Computed values

When SiI3N(CH3)2/C54-TiSi2(131) (Si/Ti-terminated, axis convention a < b < c) is calculated with rev-vdW-DF2 (remark: this method missed its lab check; an adsorbed state has a lower form, perhaps behind a barrier; some starts fell apart, so it may be short-lived), the adsorption energy E_ads (negative = bound) is -1.82 eV and the formation energy relative to CH4(g), NH3(g), SiH4(g), HI(g) and H2(g) is -2.48 eV.
When a Ge dangling bond (backed by two Ge and one Si) with added NH2 near the interface of SiO2 on relaxed Si0.25Ge0.75(001) (0.5 Å into the Si0.25Ge0.75 from interface 2) is calculated with HSE06 (remark: one site in one model; the site was built around H, so may be tight; a lower structure may be missing; not checked against measurements), the energy released on binding a free NH2 radical (positive if bound), charge 0 throughout is 2.92 eV, the E_bind (> 0 for bound) with respect to free NH2•, EF at VBM(Si0.25Ge0.75) is 2.92 eV, the binding energy (positive if bound) relative to a free NH2 radical, Fermi level at mid-gap of Si0.25Ge0.75 is 2.52 eV and the NH2 dissociation energy to the free NH2 radical, Fermi level at the conduction-band edge of Si0.25Ge0.75 is 2.10 eV.
When an O atom (bonded to 3 Ga; 2.72 Å from the defect) at interstitial H (charge -1; as H on metal; nearest metals Zn at 1.6 Å, Ga at 1.8 Å, Ga at 2.4 Å, Ga at 2.8 Å and Ga at 2.9 Å) in a-In–Ga–Zn–O with cation ratio In:Ga:Zn = 1:4:1 is calculated with HSE06 on r2SCAN geometries (remark: such values missed their lab check; a learned potential made the glass; usually not the lowest form at this charge; includes a lasting rearrangement of the glass), the oxygen-17 quadrupolar coupling C_Q is 5.19 MHz.
When diffusion of the pair of substitutional Ag and a vacancy on Ni sites along the Σ5 (310)[001] symmetric tilt grain boundary in CsCl-type NiAl is calculated with r²SCAN (remark: not checked against measurements), the E_seg relative to the same defect in bulk NiAl (negative = bound) is -1.57 eV.
When interstitial H (charge -1) in a-InGaZnO4 cooled at a rate of 270 × 10¹² K/s is calculated with r²SCAN (remark: not checked against measurements; a learned potential made the glass; with the core hole its sign may differ; some sites aren't minima in HSE06; some sites include a lasting rearrangement of the glass; most sites probably have a lower form), the 1σ spread over 32 sites of the initial-state O 1s core-level shift, site-averaged over O atoms within 4 Å of the defect, relative to those atoms without the defect is 0.09 eV.
We ran binary-encounter-Bethe (BEB) theory on Hartree-Fock orbitals with an ωB97M-V threshold on gaseous Co(CO)2(NO)(NMe3) (name: dicarbonyl(nitrosyl)(trimethylamine)cobalt) (remark: not checked against measurements; its ionization threshold is unsure; spin-contaminated) and found that its 50 eV total electron ionisation (EI) cross-section is 17.5 Å², its 70 eV total electron ionisation (EI) cross-section is 19.7 Å², its 100 eV total electron ionisation (EI) cross-section is 20.2 Å², its 200 eV total electron ionisation (EI) cross-section is 17.4 Å², its 500 eV total electron ionisation (EI) cross-section is 11.0 Å² and its 1000 eV total electron ionisation (EI) cross-section is 6.90 Å².
We ran a mean-field microkinetic model on r2SCAN+rVV10//rev-vdW-DF2 (worse than guessing on published processes) on thermal ALD of CoSi on Co/Si-terminated CoSi(100) from Co(iPr-amd)2, then Si2Cl6, then H2 (doses: 10 Pa for 2 s then 100 Pa for 10 s then 100 Pa for 10 s, with 5 s purges, iPr-amd: N,N'-diisopropylacetamidinate) (remark: this model missed its lab check; growth from the precursor alone may be false; the precursor already loosens a ligand as it lands; the model has no sink for the precursor's carbon, so any that stays limits growth; the precursor may be bound too weakly, as this method favours another spin; the slab's lower magnetic state isn't used; self-limited growth; the deposit may be partly another silicide or the metal) and found that its net Co growth per cycle at 300 °C is 2.8 atoms/nm² and its net Si growth per cycle at 300 °C is 2.1 atoms/nm².
When the gas-phase dissociative ionization TiCl3(hfac) + e⁻ → TiCl3 + hfac⁺ (rearranged) + 2 e⁻ (hfac: hexafluoroacetylacetonato) is calculated with B2GP-PLYP-D3(BJ)//ωB97X-D3(BJ) (remark: not checked against measurements), the thermochemical threshold Eth(0 K) is 14.09 eV.
When gaseous NbOF2 (name: difluorooxoniobium) is calculated with binary-encounter-Bethe (BEB) theory on G0W0 levels//ωB97X-D3(BJ) (remark: not checked against measurements), the 70 eV total electron ionisation (EI) cross-section is 7.88 Å², the 100 eV total electron ionisation (EI) cross-section is 8.21 Å², the 200 eV total electron ionisation (EI) cross-section is 7.26 Å², the 500 eV total electron ionisation (EI) cross-section is 4.66 Å² and the 1000 eV total electron ionisation (EI) cross-section is 2.93 Å².
When H at a subsurface interstitial site of the Si/Ti-terminated Ti5Si3(0001) surface (the most weakly bound atom of an adsorbed layer of 10.4 H atoms/nm² (5 per cell), with the others left on the surface, most stable site 2.15 to 4.3 Å deep) is calculated with rev-vdW-DF2, the lowest of three vibrational eigenfrequencies with only the H atom free to move is 672 1/cm, the ν_mid(H) (middle of 3 modes, fixed host) is 690 1/cm and the H local vibrational mode (LVM) frequency, highest of three, host frozen is 713 1/cm.
When a single Ir adatom on Pt(111) under 1.5% of biaxial compression is calculated with transition-state theory on PBEsol with r2SCAN+rVV10's prefactor (remark: not checked against measurements), the single-path hopping rate in the most favorable direction at 25 °C is 3.5e+07 s⁻¹, the single-path hopping rate in the most favorable direction at 100 °C is 3.2e+08 s⁻¹, the single-path hopping rate in the most favorable direction at 250 °C is 4e+09 s⁻¹ and the single-path hopping rate in the most favorable direction at 400 °C is 1.6e+10 s⁻¹.
When interstitial hydrogen adjacent to aluminum on the lanthanum site in hexagonal La2O3 (charge 0, spin 1/2, about C1 symmetry, nucleus: H with 1 O at 0.98 Å and 3 La at 2.69 to 2.92 Å, part of the defect, 2.69 Å from the atom with the most spin) is calculated with HSE06 (remark: this charge is never the stable one; the cell is far too small for this state), the isotropic component of the ¹H hyperfine tensor is 0.23 MHz, the ¹H anisotropic hyperfine constant b (A∥ = a + 2b) is 0.80 MHz and the ∫(ρ↑ − ρ↓) dV over the atom's Voronoi cell is 0.003 electrons.
When the band of the wag of CH2 bonded to C and N (mixed with the umbrella of CH3 bonded to C; 2 modes per cell) at the reacting site after the step O-H* + SiMe3(NEt2) → O-SiMe2(NEt2)* + CH4 on amorphous SiO2 slab bearing 4.1 OH per square nanometer of surface (1.5 nm² cell) is calculated with GGA-PBEsol (remark: not checked against measurements; one small patch, and a learned potential made the glass; the product may have lower forms; rough, from few k-points), the infrared intensity per cell, sum of the two in-plane polarizations is 62 km/mol.
We ran DD-r2SCAN on interstitial hydrogen adjacent to scandium on the hafnium site in HfZrO4 (hafnium zirconium oxide) (Pc, No. 7) (net spin 1 μB at charge +1 and 0 μB at charge 0, in a metastable form at charge +1) (remark: the host also self-traps holes; such values missed their lab check) and found that its vertical valence-band-to-defect transition energy, initial charge +1 is 2.25 eV.
We ran LDA on PBEsol geometries on randomly placed Ar atoms on Ru sites in Ru (P6_3/mmc, No. 194) (3.1 per 100 lattice sites) and found that its electronic density of states at the Fermi energy, N(EF) is 0.83 states/(eV atom).
When a C atom (bonded to 2 N, and to Co of the surface) of intact adsorbed 1,3-dimethylimidazol-2-ylidene on pristine Co(0001) (coverage 1.19 per nm²) is calculated with r2SCAN ΔSCF on r2SCAN+rVV10 geometries (remark: its lab check passed, but had no case like this), the EB(C 1s) (EF = 0, calibrated to one experimental line) is 285.56 eV.
When fluorine on the oxygen site adjacent to calcium on the hafnium site in baddeleyite-type HfO2 (charge 0, spin 1/2, on the O site with 3 Hf at a mean 2.08 Å, about C1 symmetry, nucleus: O with 1 O at 2.13 Å and 4 Hf at 2.21 to 2.34 Å, 2.13 Å from the atom with the most spin) is calculated with HSE06 (remark: this charge is never the stable one), the ¹⁷O HFC principal value Aii (lowest in magnitude) is -11.4 MHz, the intermediate-magnitude principal value of the ¹⁷O hyperfine tensor is -12.1 MHz, the ¹⁷O principal hyperfine coupling constant (largest in magnitude) is -186 MHz and the core contribution to the ¹⁷O Fermi contact term is 49.6 MHz.
When an In atom (bonded to 5 O; 3.76 Å from the defect) at an O vacancy (charge +2; the missing O was bonded to 4 In; nearest metals In at 2.4 Å, In at 2.4 Å, In at 2.4 Å, In at 2.5 Å and In at 3.1 Å) in amorphous In2O3 is calculated with HSE06 on r2SCAN geometries (remark: such values missed their lab check, which had only other elements; a learned potential made the glass), the QCC C_Q for In-115 is 278 MHz.
We ran r2SCAN on r2SCAN+rVV10 geometries on the reaction Si-Si + HBr → Si-Br + H-Si of one molecule with one Si-Si bond in glassy SiO_x at x = 1.75 (Si40O70 structural model) (mean over 3 typical bonds) (remark: the same calculation in r2SCAN+rVV10 missed its lab check on reaction energies; the glass is a bond-switching model; many such bonds gave no path) and found that its overall reaction energy from the free gas molecule and guest-free glass to the product (negative if downhill) is 1.47 eV.
When platinum on the aluminum site in corundum (Al2O3) (charge -2, spin 1/2, about C1 symmetry, nucleus: O with 4 Al at 1.86 to 2.01 Å, 2.9 Å from the atom with the most spin) is calculated with r2SCAN on HSE06 geometries (remark: this charge is never the stable one; in a test radical the isotropic part was over 25% off the all-electron value), the a_iso(¹⁷O) is -21.8 MHz and the axial component of the ¹⁷O hyperfine tensor, (A∥ − A_iso)/2 is -3.71 MHz.
When the loss of H from Rh(acac)(CO)2* to give Rh(CH3C(O)CHC(CH2)O)(CO)2* and H* on Rh(211) precovered by B at 11.2 per nm² (1.78 nm² cell, acac: acetylacetonate) is calculated with harmonic transition-state theory on RPBE//rev-vdW-DF2 (remark: may be too fast, as any rise to the separated fragments isn't counted), the log10 of the reaction probability per gas-surface collision at 300 °C is -3.6.
We ran PBEsol on HSE06 geometries on a substitutional selenium impurity adjacent to a substitutional germanium impurity in c-Si (charge +1, spin 1/2, about C3v symmetry, nucleus: Si with 4 Si at 2.35 to 2.36 Å, 9.96 Å from the atom with the most spin, mean of 3 alike) (remark: probably depends on the cell's size) and found that its ∫(ρ↑ − ρ↓) dV over the atom's Voronoi cell is 0.005 electrons.
We ran r2SCAN with a full core hole on an O atom (neighbours Ga at 1.82 Å (which has 4 O), In at 2.25 Å (6 O), In at 2.31 Å (6 O), In at 2.39 Å (6 O); 2.19 Å from the defect) at an O vacancy (charge +2; the missing O was bonded to 2 In and 1 Ga; nearest metals In at 2.0 Å, In at 2.3 Å, Ga at 2.5 Å, In at 3.1 Å and In at 3.4 Å) in a-In–Ga–Zn–O with cation ratio In:Ga:Zn = 2:1:1 (remark: such values missed their lab check; a learned potential made the glass; includes a lasting rearrangement of the glass) and found that its ΔE_onset (O K-edge XAS, relative to the same atom without the defect) is 0.00 eV and its O K-edge XAS spectral centroid relative to that of the same atom in the absence of the defect is -0.47 eV.
When calcium on the germanium site in Ge4SeS3 (P-1, No. 2) (an ordered alloy, on the 2i site with 3 S neighbours at a mean 2.44 Å, with the pure elements as reservoirs) is calculated with rev-vdW-DF2 with HSE06 band edges (remark: not checked against measurements), the E_form (EF at midgap) is -3.21 eV and the thermodynamically stable charge state at EF = E_VBM + Eg/2 is 0.00 e.
When the etch step (*GeH)(*Si)2Si(OH) + HCl(g) → (*GeH)(*Si)SiCl(OH) + *SiH (HCl breaking the Si-Si back bond) on Si0.5Ge0.5(100) surface whose Si–Ge dimers bear OH on the Si end and H on the Ge end, on alternate sides of the row (at a site where one Si atom starts bonded to O at 1.66, Si at 2.35, Si at 2.37, Ge at 2.47 Å, 1.22 nm² cell) is calculated with HSE06-D3(BJ)//r2SCAN+rVV10 (remark: r2SCAN+rVV10 missed its lab check on barriers; a lower path may exist; one random arrangement of the alloy), the activation barrier relative to the adsorbed state is 1.61 eV, the transition-state energy vs. reactants at infinite separation is 1.11 eV and the reverse barrier is 1.70 eV.
When decomposition of SiH3N(CH3)2* to SiH2N(CH3)2* + H* on Ru/Si-terminated RuSi(110) in the CsCl structure type, preloaded with 12.3 F/nm² (0.97 nm² cell) is calculated with r2SCAN+rVV10//rev-vdW-DF2 (remark: the same calculation in rev-vdW-DF2 missed its lab check on clean surfaces' barriers; the layer has a lower arrangement that the search missed; the surface itself rearranges; counts from the reactant's rearranged layer; may include a further rebuilding of the surface), the ΔETS relative to the clean surface (gas-phase reference for both) is 1.14 eV.
When the reaction CH3* + H* → CH4(g) (recombinative desorption) at two top atoms that face each other across a trough (Ge-CH3 and Ge-H) on otherwise H-terminated Ge(110) (1.36 nm² cell) is calculated with HSE06-D3(BJ)//r2SCAN+rVV10 with a ωB97M-V cluster correction (remark: r2SCAN+rVV10 missed its lab check on barriers; a state with two lone dangling bonds may have a lower, spin-polarized form), the Ea (relative to the path's starting point) is 2.81 eV.
We ran RPBE//rev-vdW-DF2 on Mo(acac)3 adsorbed on Mo(110) precovered with 4.6 CH3 per nm² (1.75 nm² cell, acac: acetylacetonate) (remark: the same calculation in rev-vdW-DF2 missed its lab check on clean surfaces) and found that its adsorption energy E_ads (negative = bound) is 1.99 eV and its coverage-induced change in adsorption energy from the clean surface (positive if weaker) is 3.98 eV.
When gaseous AlCl2(hmds)⁺ (doublet, cation of: (bis(trimethylsilyl)amido)dichloroaluminium) is calculated with ωB97X-D3(BJ), the aluminum–chlorine distance (centre to ligand) is 2.050 Å, the Al-N internuclear distance is 1.857 Å, the Cl–Al–Cl angle is 131 ° and the θ(Cl–Al–N) is 115 °.
When the H-decorated V_O near the interface of HfO2/SiO2/Si(001), model 2 (2.6 Å into the amorphous SiO2 from interface 1, the upper (001) face of Si against SiO2) is calculated with HISS (remark: one site in one model; shallow levels aren't counted), the stable charge state at the Si VBM is 1 e and the most stable charge state for a Fermi level at the Si conduction-band edge is -1 e.
We ran ωB97M-V//r2SCAN+rVV10 on the ligand transfer F* + SiHCl3 → Cl* + SiHFCl2, which hands Cl to a top Zn atom (originally bonded to 4 F and 1 O) on F-terminated wurtzite ZnO(10-10) with 11.9 F/nm² (1.34 nm² cell) (remark: not checked against measurements; the surface is metastable, as it has a lower form) and found that its initial-state adsorption energy E_ads (negative values indicate binding) is -0.54 eV.
We ran rev-vdW-DF2//r2SCAN+rVV10 on the reaction Ti(NMe2)4 → Ti(NMe2)3* + NMe2* (dissociative adsorption) on bare Al(111) surface (1.10 nm² cell) (remark: r2SCAN+rVV10 missed its lab check on barriers; a higher saddle may lie on the way; a lower path may exist; crowded by its periodic images; the saddle covers only part of the step; the saddle may be that of another motion) and found that its activation barrier relative to the adsorbed state is 0.40 eV, its saddle-point energy relative to the separated reactants is -0.91 eV, its reverse barrier is 0.22 eV and its maximum uphill energy along the reaction pathway, from any state to any later one is 0.40 eV.